Crystal	Symmetry	Case	Theory	κ$_{ph}$ ∥ a [W m⁻¹ K⁻¹]	κ$_L$,b [W m⁻¹ K⁻¹]	Lattice thermal conductivity κ$_l$ in the c direction [W m⁻¹ K⁻¹]
SrB$_4$S$_7$	Pmn2$_1$	T = 300 K	r²SCAN	3.0	4.9	5.5
Sr$_2$BN$_2$Cl	Pnma	T = 600 K	r²SCAN	0.99	1.6	0.88